{"formula": "F-saturated diamond(100)-(2×1) dimer rows, one F per dimer atom", "case": "etch step H(g) → H (on its neighbour C), with the surface's C-C parted (the first reaction of H• near the C-C back bond of (*C)2(*CF)CF), 1.01 nm² supercell", "xc": "r2SCAN+rVV10", "C-H distance at the transition state (a bond that the reaction forms) [Å]": 1.42, "lower bound on the transition state's imaginary frequency [cm-1]": 1021}
{"formula": "amorphous oxide with a metal composition of In:Ga:Zn = 3:2:1", "case": "In atom (bonded to 6 O; 3.47 Å from the defect) at interstitial H (charge -1; as a hydroxyl; nearest metals Ga at 2.6 Å, In at 2.7 Å, In at 2.8 Å, In at 3.0 Å and In at 3.4 Å)", "xc": "LAK on r2SCAN geometries", "remark": "such values missed their lab check, which had only other elements; a learned potential made the glass; it may ionize in a larger cell; metals trap two of the electrons, and in HSE06 such forms are almost never as stable as charge +1", "quadrupole coupling C_Q of ¹¹⁵In [MHz]": -230}
{"formula": "aluminum nitride (AlN)", "case": "(Vac_Al–Ca_Al) defect complex, N↑ − N↓ equivalent to 2 μB at q = +2 and 1 μB at q = +1", "xc": "DD-r2SCAN", "remark": "the same atoms are lower as another defect", "mass-weighted displacement ΔQ between the charge states (+2/+1) [amu^½ Å]": 1.39, "largest displacement of an atom between the charge states (+2/+1) [Å]": 0.14}
{"formula": "ZrO2:La (Pca2₁, 12.5% cation-site substitution, 3.12% of O sites vacant for charge balance)", "case": "film constrained in plane to the (111) net of the polar phase, biaxially strained by 0%, own lowest-energy orientation, alloy modeled by one Zr28La4O62 SQS", "xc": "HSE06 on r2SCAN+rVV10 geometries", "remark": "not checked against measurements; the polar phase is strongly distorted; the best-oriented polar phase is strongly distorted", "energy relative to the polar Pca21 film [meV per formula unit]": 0.0}